Computed values

When a two-dimensional structure of cadmium dichloride (CdCl2) in R-3m (5 layers) is calculated with PBEsol+D3, the electron affinity is 4.58 eV.
We ran GGA-PBE on the (11-20) surface of LiCuS in P63/mmc (9.7 Å film) and found that its electron affinity is 3.42 eV.
When a sheet of HfZrS4 in P2/m (1 layer) is calculated with HSEsol, the electron affinity is 5.13 eV.
When a two-dimensional structure of TlGaSeTe in P3m1 (1 layer) is calculated with DFT-LDA (remark: doubtful), the electron affinity is 4.20 eV.
We ran HSE06@PBE on the (11-20) face of HfSiC2 in R3m (8.2 Å film) and found that its electron affinity is 2.73 eV.
We ran PBE+D3(BJ) on a two-dimensional structure of dibismuth tritelluride (Bi2Te3) in R-3m (1 layer) and found that its electron affinity is 4.31 eV. Experimentally, Bi2Te3 (R-3m) has an electron affinity of 5.2 eV.
When a film with its surfaces parallel to the (10-10) planes of gallium monoarsenide (GaAs) (about 10 Å thick, with N for the outermost As) is calculated with GGA-PBE, the electron affinity is 4.49 eV.
We ran PBEsol+D3 on a two-dimensional structure of In4Se3S in Cm (2 layers) (remark: doubtful) and found that its electron affinity is 4.63 eV.
When a sheet of Sn3PbO4 is calculated with GGA-PBE (remark: doubtful), the electron affinity is 2.67 eV.
We ran HSE on a two-dimensional structure of diantimony tritelluride (Sb2Te3) in R-3m (3 layers) and found that its electron affinity is 4.30 eV.
We ran DFT-LDA on a two-dimensional structure of silicon(IV) sulfide (SiS2) in P2_1/c (3 layers) and found that its electron affinity is 3.69 eV.
When a sheet of Bi3SbS6 is calculated with PBE+D3(BJ) (remark: doubtful), the electron affinity is 4.35 eV.
When a two-dimensional structure of SnSb2Te4 in R-3m (2 layers) is calculated with DFT-LDA, the electron affinity is 4.51 eV.
We ran r²SCAN on a sheet of MnBiSbTe4 in R3m (1 layer) and found that its electron affinity is 3.92 eV.
When a two-dimensional structure of Hf2Zr2Se3S5 is calculated with TPSS, the electron affinity is 5.23 eV.
We ran GGA-PBE on the (110) face of monoclinic GaAlO3 in C2/m (5.8 Å film) and found that its electron affinity is 3.99 eV.